Computed values

Calculations on one impact of a neutral 5 eV Cl atom on F-terminated Si(100)-(2×1) (one F per dimer atom) (incident along the normal, on a line that passes 1.31 Å from Si 2.5 Å below the top and 0.63 Å from Si 3.9 Å below the top, slab at 0 K, depths below the host's highest atom, negative above it) with r²SCAN molecular dynamics (remark: one trajectory, not a mean) yield a depth of the incident particle at 73.8 fs of -0.23 Å, a depth of the incident particle at 86.4 fs of 0.39 Å, a depth of the incident particle at 97.7 fs of 0.82 Å, a depth of the incident particle at 106.5 fs of 1.05 Å, a depth of the incident particle at 175.5 fs of 0.81 Å and a depth of the incident particle at 229.5 fs of -0.43 Å.
With HSE06 ΔSCF, we obtain for a Si atom (bonded to 4 Si at 2.33 to 2.44 Å; 1.3 Å from the defect's centre; 1.5 Å into the Si from the interface) at an O vacancy (charge 0; 0.9 Å into the Si from the interface) in a stack of SiO2 on Si(001) (model 2) (remark: atoms' shifts narrowly missed their lab check; one small model of the interface; the frozen core made Si's shifts 12% too large in test molecules) a silicon 2p core-electron binding energy relative to its average inside the Si with the defect absent of -0.15 eV.
With r²SCAN+rVV10, we obtain for ZrO₂ (Pca2₁) doped with Ce at 6.25% of the cation sublattice ((001) film, in-plane biaxial strain -2%, a single quasi-random Zr₃₀Ce₂O₆₄ configuration) an effective coordination of Ce atoms of 6.7, a d_mean(Ce), bond length of 2.249 Å, an effective coordination of Zr atoms of 6.8, a d_mean(Zr), bond length of 2.133 Å, an effective coordination of O atoms of 3.4 and a d_mean(O), bond length of 2.136 Å.
With B2GP-PLYP-D3(BJ)//ωB97X-D3(BJ), we obtain for the dissociation of C₅F₁₀O into (CF₃)₂CFC(O)CF₂ and F in the gas phase (parent molecule: perfluoro(3-methyl-2-butanone)) (remark: not checked against measurements) a bond strength (BDE, 0 K) of 4.77 eV.
Calculations on an O atom (bonded to Mo; one of 2 alike) of gaseous dichlorodioxomolybdenum (MoO2Cl2) (molecule in vacuo) with r²SCAN ΔSCF on r²SCAN+rVV10 geometries (remark: its lab check passed, but lacked some of these elements) yield an O 1s BE (vs. E_vac, one-point calibration to experiment) of 538.39 eV, an O 1s CLS relative to O coordinated to 2 H in an isolated H₂O molecule of -1.51 eV, a ΔBE_initial(O 1s) vs. O bonded to 2 H in H₂O(g) of 1.63 eV and a final-state effect on the O 1s core-electron binding energy shift from O bonded to 2 H in gaseous H₂O of -3.14 eV.
Calculations on a substitutional Hf impurity at the Si site in 3C-carborundum (zero net charge) with PBEsol (remark: from a small supercell, whose images affect the defect strongly) yield a d_Hf–C (4 nearest C) of 2.08 Å and a Hf–C stretching force constant for the 4 nearest C neighbors of 15.3 eV/Å².
Calculations on an ordered monolayer of the amine C12H27N (R-NH2 → RNH2*, R = dodecyl) on clean monoclinic HfO₂(001) (Γ = 2.53 molecules nm⁻², 2/cell) with rev-vdW-DF2 (remark: not checked against measurements; includes a rearrangement of the surface) yield a monolayer formation energy per molecule from the uncoated substrate and the vapor (negative values favorable) of -2.59 eV and an energy change per unit area on reaction of the gas with the uncoated surface (negative if energy is released) of -6.5 eV/nm².
Calculations on the gas-phase ion-pair formation e⁻ + SnHMe → SnH⁺ + CH3⁻ + e⁻ with B2GP-PLYP-D3(BJ)//ωB97X-D3(BJ) (remark: not checked against measurements) yield a thermodynamic threshold (T = 0 K) of 9.57 eV.